Simulation summary

compound; space group; system; functional; adsorption energy of COOH predicted by a machine-learned interatomic potential on its own optimized structure, with no DFT optimization [eV]; adsorption energy of HCOO predicted by a machine-learned interatomic potential on its own optimized structure, with no DFT optimization [eV]; COOH adsorption energy minus HCOO adsorption energy from a machine learning potential on its own optimised structure without DFT reoptimisation [eV]
diiron silicide(11-20) surface; #164; slab: large; learned potential, on a structure that it relaxed and DFT didn't; -0.99; -1.42; 0.42
Co5Ga2C(010) surface; #65; slab: large; learned potential, on a structure that it relaxed and DFT didn't; -0.70; -0.88; 0.18
Co2AlC(001) surface; #123; slab: large; learned potential, on a structure that it relaxed and DFT didn't; -0.53; 0.07; -0.60
Ni3GaTe2(0001) surface; #194; -; learned potential, on a structure that it relaxed and DFT didn't; 1.14; 0.82; 0.31
FeSi; Pm-3m; (110) surface, slab: large; learned potential, on a structure that it relaxed and DFT didn't; -0.67; -1.24; 0.56